Task: estimate the r2SCAN+rVV10 result for amorphous Si43Se57 (remark: a learned potential made the glass).
Answer: constant-volume specific heat (harmonic approximation, 500 K) 0.415 J/g·K and constant-volume specific heat (harmonic approximation, 600 K) 0.422 J/g·K

Q: What does r2SCAN+rVV10 give for amorphous Hf48Sr22La20Ba10 oxide (remark: a learned potential made the glass)?
A: The constant-volume specific heat (harmonic approximation, 500 K) is 0.344 J/g·K and the constant-volume specific heat (harmonic approximation, 600 K) is 0.353 J/g·K.

Q: What does r2SCAN+rVV10 give for amorphous TaSiHfOx (Ta:Si:Hf = 52:28:20) (remark: a learned potential made the glass)?
A: The constant-volume specific heat (harmonic approximation, 100 K) is 0.139 J/g·K, the constant-volume specific heat (harmonic approximation, 150 K) is 0.204 J/g·K, the constant-volume specific heat (harmonic approximation, 200 K) is 0.256 J/g·K, the constant-volume specific heat (harmonic approximation, 250 K) is 0.297 J/g·K, the constant-volume specific heat (harmonic approximation, 300 K) is 0.328 J/g·K and the constant-volume specific heat (harmonic approximation, 400 K) is 0.372 J/g·K.

Q: What does r2SCAN+rVV10 give for amorphous In20Ge21P12Se47 (remark: a learned potential made the glass)?
A: The constant-volume specific heat (harmonic approximation, 100 K) is 0.216 J/g·K, the constant-volume specific heat (harmonic approximation, 150 K) is 0.258 J/g·K, the constant-volume specific heat (harmonic approximation, 200 K) is 0.279 J/g·K, the constant-volume specific heat (harmonic approximation, 250 K) is 0.291 J/g·K, the constant-volume specific heat (harmonic approximation, 300 K) is 0.298 J/g·K and the constant-volume specific heat (harmonic approximation, 400 K) is 0.305 J/g·K.

Task: estimate the r2SCAN+rVV10 result for amorphous Ti61Zr39 oxide (remark: a learned potential made the glass).
Answer: constant-volume specific heat (harmonic approximation, 500 K) 0.683 J/g·K and constant-volume specific heat (harmonic approximation, 600 K) 0.708 J/g·K

Task: estimate the r2SCAN+rVV10 result for amorphous Si65N35 (at.%, mass density 2.564 g cm⁻³) (remark: a learned potential made the glass).
Answer: constant-volume specific heat (harmonic approximation, 100 K) 0.224 J/g·K, constant-volume specific heat (harmonic approximation, 150 K) 0.387 J/g·K, constant-volume specific heat (harmonic approximation, 200 K) 0.523 J/g·K, constant-volume specific heat (harmonic approximation, 250 K) 0.631 J/g·K, constant-volume specific heat (harmonic approximation, 300 K) 0.715 J/g·K and constant-volume specific heat (harmonic approximation, 400 K) 0.832 J/g·K

Q: What does r2SCAN+rVV10 give for an amorphous solid of 55.0% N, 45.0% Si by atoms, at 2.8 g/cm³ (remark: a learned potential made the glass)?
A: The constant-volume specific heat (harmonic approximation, 100 K) is 0.159 J/g·K, the constant-volume specific heat (harmonic approximation, 150 K) is 0.318 J/g·K, the constant-volume specific heat (harmonic approximation, 200 K) is 0.469 J/g·K, the constant-volume specific heat (harmonic approximation, 250 K) is 0.600 J/g·K, the constant-volume specific heat (harmonic approximation, 300 K) is 0.709 J/g·K and the constant-volume specific heat (harmonic approximation, 400 K) is 0.867 J/g·K.

Task: estimate the r2SCAN+rVV10 result for amorphous (SiO2)0.675(P2O5)0.172(Y2O3)0.152 (remark: a learned potential made the glass).
Answer: constant-volume specific heat (harmonic approximation, 100 K) 0.243 J/g·K, constant-volume specific heat (harmonic approximation, 150 K) 0.371 J/g·K, constant-volume specific heat (harmonic approximation, 200 K) 0.475 J/g·K, constant-volume specific heat (harmonic approximation, 250 K) 0.559 J/g·K, constant-volume specific heat (harmonic approximation, 300 K) 0.628 J/g·K and constant-volume specific heat (harmonic approximation, 400 K) 0.733 J/g·K

Q: What does r2SCAN+rVV10 give for amorphous (SnO2)0.8(In2O3)0.081(ZnO)0.119 (remark: a learned potential made the glass)?
A: The constant-volume specific heat (harmonic approximation, 100 K) is 0.161 J/g·K, the constant-volume specific heat (harmonic approximation, 150 K) is 0.239 J/g·K, the constant-volume specific heat (harmonic approximation, 200 K) is 0.300 J/g·K, the constant-volume specific heat (harmonic approximation, 250 K) is 0.345 J/g·K, the constant-volume specific heat (harmonic approximation, 300 K) is 0.379 J/g·K and the constant-volume specific heat (harmonic approximation, 400 K) is 0.421 J/g·K.

Q: What does r2SCAN+rVV10 give for amorphous (Ta2O5)0.156(TeO2)0.844 (remark: a learned potential made the glass)?
A: The constant-volume specific heat (harmonic approximation, 100 K) is 0.162 J/g·K, the constant-volume specific heat (harmonic approximation, 150 K) is 0.228 J/g·K, the constant-volume specific heat (harmonic approximation, 200 K) is 0.278 J/g·K, the constant-volume specific heat (harmonic approximation, 250 K) is 0.315 J/g·K, the constant-volume specific heat (harmonic approximation, 300 K) is 0.342 J/g·K and the constant-volume specific heat (harmonic approximation, 400 K) is 0.378 J/g·K.

Q: What does r2SCAN+rVV10 give for amorphous Ge5Sb27Se68 (remark: a learned potential made the glass)?
A: The constant-volume specific heat (harmonic approximation, 100 K) is 0.207 J/g·K, the constant-volume specific heat (harmonic approximation, 150 K) is 0.239 J/g·K, the constant-volume specific heat (harmonic approximation, 200 K) is 0.254 J/g·K, the constant-volume specific heat (harmonic approximation, 250 K) is 0.261 J/g·K, the constant-volume specific heat (harmonic approximation, 300 K) is 0.266 J/g·K and the constant-volume specific heat (harmonic approximation, 400 K) is 0.270 J/g·K.

Task: estimate the r2SCAN+rVV10 result for amorphous As39Te13Se48 (remark: a learned potential made the glass).
Answer: constant-volume specific heat (harmonic approximation, 500 K) 0.293 J/g·K and constant-volume specific heat (harmonic approximation, 600 K) 0.294 J/g·K